Calculated properties

Ge<sub>3</sub>SiO<sub>8</sub> in No. 113, (110) slab; r2SCAN meta-GGA; surface formation energy: 1.17 J m-2
Nd<sub>7</sub>Mn<sub>9</sub>O<sub>28</sub> in No. 6, (110) slab; r2SCAN meta-GGA (remark: may be polar); surface formation energy: 1.06 J m-2
Ta<sub>2</sub>WSb in No. 131, (210) slab; r2SCAN+rVV10; surface formation energy: 2.41 J m-2
NiAlSi in No. 64, (210) slab, spin-restricted; r2SCAN meta-GGA; surface formation energy: 1.56 J m-2
Li3Mn3Sb2 in Cm, (001) surface; r2SCAN meta-GGA; surface formation energy: 0.50 J m-2
YInO2F2 in P21, (011) surface; r2SCAN meta-GGA; surface formation energy: 1.02 J m-2
Ti3W4C7 in R-3m, (01-15) surface; r2SCAN meta-GGA; surface formation energy: 3.12 J m-2
Ti<sub>2</sub>NbGaH in No. 123, (100) slab; DFT (PBEsol); surface formation energy: 2.07 J m-2
mercury sulfide (HgS) in No. 62, (021) slab; r2SCAN meta-GGA; surface formation energy: 0.16 J m-2
TlPb<sub>2</sub>InSe<sub>4</sub> in No. 65, (100) slab; r2SCAN meta-GGA; surface formation energy: 0.28 J m-2
zinc-blende InSb in F-43m, (311) surface; r2SCAN meta-GGA; surface formation energy: 0.53 J m-2
SiPF7 in Pmn21, (102) surface; r2SCAN+rVV10; surface formation energy: 0.10 J m-2
YIn<sub>11</sub>N<sub>12</sub> in No. 36, (110) slab; r2SCAN+rVV10; surface formation energy: 1.64 J m-2
ZnPtO<sub>2</sub> in No. 115, (113) slab; r2SCAN meta-GGA; surface formation energy: 1.33 J m-2
La6Ni6P16S in Cm, (010) surface, no spin; r2SCAN meta-GGA; surface formation energy: 1.09 J m-2
Sn3WO6 in C2/c, (001) surface; r2SCAN meta-GGA; surface formation energy: 0.14 J m-2